{"formula": "adsorption of HCl on fluorinated wurtzite ZnO(0001) carrying 5.6 bridging F per square nanometre", "case": "coverage 0.92 per nm², reacted: split into Cl (on Zn) and H (on O), 1 Cl-H bond opened", "xc": "r2SCAN+rVV10", "remark": "the slab has an unscreened polarization field", "nonlocal dispersion component of E_ads [eV]": -0.17}
{"formula": "Ru(EtCp)2 adsorbed on bare α-MoO3(010)", "case": "intact molecule, surface coverage 0.77 nm^-2", "xc": "r2SCAN+rVV10", "remark": "the gap nearly closes, so it's sensitive to the cell and method", "nonlocal dispersion component of E_ads [eV]": -0.57}
{"formula": "atomic O adsorbed on α-cristobalite SiO2(101) with 4.9 OCH3 per nm²", "case": "coverage 0.61 per nm², reacted: OH (with H from the surface, on C)", "xc": "r2SCAN+rVV10", "nonlocal dispersion component of E_ads [eV]": -0.06}
{"formula": "SiH₄ adsorption complex on clean Ni(111)", "case": "coverage 1.20 per nm², reacted: split into SiH3 (on Ni) and H (on Ni), 1 Si-H bond opened", "xc": "r2SCAN+rVV10", "nonlocal dispersion component of E_ads [eV]": -0.30}
{"formula": "F₂ on AlN(0001) with 75% of top Al sites capped by NH₂ and 25% by NH₃", "case": "coverage 1.00 per nm², reacted: split into HF (with H from the surface, unbound) and F (on Al), 1 F-F bond opened", "xc": "r2SCAN+rVV10", "remark": "the slab has an unscreened polarization field", "nonlocal dispersion component of E_ads [eV]": -0.09}
{"formula": "Ta(NMe2)5 adsorbed on bare rutile SnO2(110)", "case": "intact molecule, surface coverage 0.78 nm^-2", "xc": "r2SCAN+rVV10", "remark": "partly dissociated, with a bond stretched by over 18%; the gap nearly closes, so it's sensitive to the cell and method", "nonlocal dispersion component of E_ads [eV]": -1.20}
{"formula": "F2 adsorbed on TiN(111), with a full layer of O in the places of the next N, and H on one O in three", "case": "coverage 1.08 per nm², reacted: split into 2 × F (on Ti), 1 F-F bond opened", "xc": "r2SCAN+rVV10", "remark": "an idealized termination", "nonlocal dispersion component of E_ads [eV]": 0.01}
{"formula": "SiH₂Cl₂ adsorption complex on clean Ir(111)", "case": "coverage 0.98 per nm², reacted: split into SiCl2 (on Ir) and 2 × H (on Ir), 2 Si-H bonds opened", "xc": "r2SCAN+rVV10", "nonlocal dispersion component of E_ads [eV]": -0.50}